a-InGaZnO4 (low density, 5.24 g/cc), In atom (bonded to 6 O; to 5 O without the defect; 3.79 Å from the defect) at an O vacancy holding two H (charge 0; as two H on metals; the missing O was bonded to 2 Ga and 1 Zn; nearest metals Ga at 1.9 Å, Zn at 2.1 Å, Ga at 2.2 Å, In at 3.4 Å and Ga at 3.7 Å) by DFT-r2SCAN (remark: not checked against measurements; a learned potential made the glass; with the core hole its sign may differ) → initial-state In 1s binding energy relative to the average for indium in the defect-free film 0.04 eV, initial-state In 1s core-level shift (CLS) from the same atom's binding energy in the pristine structure -0.01 eV
amorphous In-Ga-Zn oxide (In:Ga:Zn = 10:1:1), In atom (bonded to 6 O; to 5 O without the defect; 3.88 Å from the defect) at an O vacancy (charge 0; the missing O was bonded to 3 In; nearest metals In at 1.9 Å, In at 2.0 Å, In at 2.3 Å, In at 3.5 Å and In at 3.8 Å) by DFT-r2SCAN (remark: not checked against measurements; a learned potential made the glass; it may ionize in a larger cell; with the core hole its sign may differ) → initial-state In 1s binding energy relative to the average for indium in the defect-free film -0.18 eV, initial-state In 1s core-level shift (CLS) from the same atom's binding energy in the pristine structure -0.04 eV
amorphous In-Ga-O with In:Ga = 3:1, In atom (neighbours O at 2.09, 2.13, 2.17, 2.17 and 2.22 Å; nearest metal In at 3.23 Å; 2.77 Å from the defect) at an O vacancy (charge +2; the missing O was bonded to 3 In; nearest metals In at 2.3 Å, In at 2.4 Å, In at 2.5 Å, In at 2.8 Å and Ga at 3.7 Å) by DFT-r2SCAN (remark: not checked against measurements; a learned potential made the glass; without the cell's charged background, about 0.2 eV higher per unit of positive charge; with the core hole its sign may differ) → initial-state In 1s binding energy relative to the average for indium in the defect-free film 0.50 eV, initial-state In 1s core-level shift (CLS) from the same atom's binding energy in the pristine structure 0.53 eV
amorphous In-Ga-Zn oxide (In:Ga:Zn = 5:1:6), In atom (neighbours O at 2.07, 2.09, 2.11, 2.12 and 2.19 Å; nearest metal Zn at 3.06 Å), defect-free, quenched sample 3 by DFT-r2SCAN (remark: not checked against measurements; a learned potential made the glass) → initial-state In 1s binding energy relative to the average for indium in the defect-free film -0.42 eV
amorphous In-Ga oxide (In:Ga = 1:1), In atom (bonded to 5 O; 3.36 Å from the defect) at interstitial H (charge -1; as a hydroxyl; nearest metals Ga at 2.5 Å, Ga at 2.5 Å, Ga at 2.5 Å, In at 2.5 Å and Ga at 3.1 Å) by DFT-r2SCAN (remark: not checked against measurements; a learned potential made the glass; metals trap two of the electrons, and in HSE06 such forms are almost never as stable as charge +1; includes a lasting rearrangement of the glass; without the cell's charged background, about 0.2 eV higher per unit of positive charge; with the core hole its sign may differ) → initial-state In 1s binding energy relative to the average for indium in the defect-free film -0.21 eV, initial-state In 1s core-level shift (CLS) from the same atom's binding energy in the pristine structure -0.26 eV
amorphous In-Ga-Zn oxide (In:Ga:Zn = 4:2:3), In atom (bonded to 5 O; to 6 O without the defect; 2.51 Å from the defect) at an O vacancy holding one H (charge +1; as H on metal; the missing O was bonded to 1 In, 1 Ga and 2 Zn; nearest metals Zn at 1.8 Å, Zn at 2.1 Å, In at 2.5 Å, Ga at 2.9 Å and Zn at 3.4 Å) by DFT-r2SCAN (remark: not checked against measurements; a learned potential made the glass; without the cell's charged background, about 0.2 eV higher per unit of positive charge; with the core hole its sign may differ) → initial-state In 1s binding energy relative to the average for indium in the defect-free film 0.15 eV, initial-state In 1s core-level shift (CLS) from the same atom's binding energy in the pristine structure 0.22 eV
In2O3 in the amorphous state, In atom (bonded to 5 O; to 6 O without the defect; 3.97 Å from the defect) at interstitial H (charge -1; as H on metal; nearest metals In at 1.9 Å, In at 2.0 Å, In at 2.8 Å, In at 2.8 Å and In at 3.1 Å) by DFT-r2SCAN (remark: not checked against measurements; a learned potential made the glass; usually not the lowest form at this charge; includes a lasting rearrangement of the glass; without the cell's charged background, about 0.2 eV higher per unit of positive charge; with the core hole its sign may differ) → initial-state In 1s binding energy relative to the average for indium in the defect-free film -0.22 eV, initial-state In 1s core-level shift (CLS) from the same atom's binding energy in the pristine structure -0.32 eV
non-crystalline In–Ga–Zn oxide with [In]:[Ga]:[Zn] = 2:1:1, In atom (bonded to 6 O; 3.72 Å from the defect) at an O vacancy holding one H (charge -1; as H on metal; the missing O was bonded to 2 In and 1 Ga; nearest metals Ga at 1.5 Å, In at 1.7 Å, In at 2.3 Å, Ga at 3.8 Å and In at 3.9 Å) by DFT-r2SCAN (remark: not checked against measurements; a learned potential made the glass; metals trap two of the electrons, and in HSE06 such forms are almost never as stable as charge +1; without the cell's charged background, about 0.2 eV higher per unit of positive charge; with the core hole its sign may differ) → initial-state In 1s binding energy relative to the average for indium in the defect-free film 0.06 eV, initial-state In 1s core-level shift (CLS) from the same atom's binding energy in the pristine structure -0.06 eV
amorphous In-Zn-O with In:Zn = 1:3, In atom (bonded to 6 O; 3.55 Å from the defect) at an O vacancy holding one H (charge +1; as H on metal; the missing O was bonded to 1 In and 3 Zn; nearest metals Zn at 1.9 Å, Zn at 1.9 Å, Zn at 2.5 Å, In at 2.7 Å and In at 3.3 Å) by DFT-r2SCAN (remark: not checked against measurements; a learned potential made the glass; the structure isn't a minimum in HSE06; without the cell's charged background, about 0.2 eV higher per unit of positive charge; with the core hole its sign may differ) → initial-state In 1s binding energy relative to the average for indium in the defect-free film -0.05 eV, initial-state In 1s core-level shift (CLS) from the same atom's binding energy in the pristine structure 0.08 eV
non-crystalline In–Ga–Zn oxide with [In]:[Ga]:[Zn] = 2:2:1, In atom (bonded to 5 O; 3.20 Å from the defect) at interstitial H (charge +1; as a hydroxyl; nearest metals Ga at 2.3 Å, Ga at 2.4 Å, Ga at 2.6 Å, Zn at 2.7 Å and In at 2.7 Å) by DFT-r2SCAN (remark: not checked against measurements; a learned potential made the glass; without the cell's charged background, about 0.2 eV higher per unit of positive charge; with the core hole its sign may differ) → initial-state In 1s binding energy relative to the average for indium in the defect-free film 0.36 eV, initial-state In 1s core-level shift (CLS) from the same atom's binding energy in the pristine structure 0.14 eV